Calculated properties

Task: estimate the r²SCAN+rVV10 result for MgSb2Sn (space group Pna21).
Answer: mean atomic volume 34 Å³/atom

Q: What does DFT-r2SCAN give for BaGa2O6Ti (space group R-3m)?
A: The magnetization M is 0.0 Bohr magnetons per atom.

Task: estimate the r²SCAN with spin-orbit coupling result for AuBiRb2 (space group Cmcm).
Answer: Rashba-like share of the spin pattern at the bottom of the conduction band (r2SCAN meta-GGA) 0.00 % and valley splitting at the valence band maximum (r2SCAN) 0.000 meV

Q: What does r²SCAN+rVV10 give for AgFe2SnC2O4F12 (space group C2/m)?
A: The energy lowering from the trial's own spin structure to the most stable one found, whether collinear or non-collinear is 0.7 meV per magnetic atom, the energy lowering due to spin noncollinearity with the structure frozen is 0.0 meV per magnetic atom, the E(lowest collinear) − E(noncollinear) is 0.0 meV per magnetic atom, the E(lowest coplanar or collinear) − E(noncoplanar) is 0.0 meV per magnetic atom, the net magnetization μ₀M with unconstrained spin directions is 0.00 T and the net moment per magnetic atom from an unconstrained noncollinear calculation is 0.00 Bohr magnetons.

Task: estimate the DFT-r2SCAN result for AlNbTi2 (space group Cmcm).
Answer: formation enthalpy -0.3 eV/atom

Q: What does r²SCANh give for O6Rh2W (space group P42/mnm)?
A: The mean atomic volume is 11 Å³/atom.

Task: estimate the DFT-r2SCAN result for CrRu4Ga2Al (space group P4/mmm).
Answer: elastic shear modulus 105 GPa and elastic modulus (E) 270 GPa

Task: estimate the DFT-r2SCAN result for GaMn3Y2(0001) (space group R-3m).
Answer: E_surf 1.4 J/m2

Q: What does DFT-HSE06 give for BaCr6GeNi6O18 (space group R-3)?
A: The calculated smallest direct gap is 3.85 eV, the crystallographic density Dx is 5.93 g/cm3 and the E_hull (compound itself excluded from the hull) is 48 meV atom⁻¹.

Task: estimate the PBEsol+DMFT at 600 K with a fixed double counting, paramagnetic result for InNb2SnV4 (space group Amm2).
Answer: DMFT bandgap Eg in the PM phase 0.0 eV, ratio of the DMFT effective mass to the band mass 1.54, linear specific-heat coefficient γ (DMFT, per f.u.) 36.3 mJ/(mol K²), largest DMFT instantaneous on-site magnetic moment (z component) 2.02 Bohr magnetons and DMFT long-time local moment along one axis in the paramagnetic state, maximum over sites 0.54 Bohr magnetons

Task: estimate the DFT-r2SCAN result for Al8Fe3 (space group Cmcm).
Answer: crystallographic density Dx 4.18 g/cm3, cohesive energy 4.10 eV/atom and total DOS at the Fermi energy 0.233 per eV per atom

Q: What does r²SCAN+rVV10 give for the (0001) surface of AlGeSiTe (space group P-3m1)?
A: The ionization potential is 4.8 eV.